Computed values

## Zr₃Ti₃GaSb₂ (P6̄2m, no. 189), bismuth replacing antimony (Bi_Sb), sublattice concentration 1/6
LDA results
remark: doubtful: it includes the strain energy of another functional's geometry
substitutional energy: 0.9 eV

## Ba2AgZn3 (Fmmm), Au substituting for Ag, 1 in 4
r2SCAN results
substitutional energy: -1.0 eV

## Co₂Hf₃Ge₄ (C2/m, no. 12), gallium replacing germanium (Ga_Ge) (3-fold site), sublattice concentration 1/16
PBEsol results
remark: doubtful: the cells may be in different spin or electronic states, so their differences needn't come from the stated change
substitutional energy: 0.2 eV

## TaSn₄S₆Se₄ (P3m1, no. 156), nitrogen replacing sulfur (N_S) (site 6 of 6), sublattice concentration 1/18
r2SCAN+D3(BJ) results
substitutional energy: 2.9 eV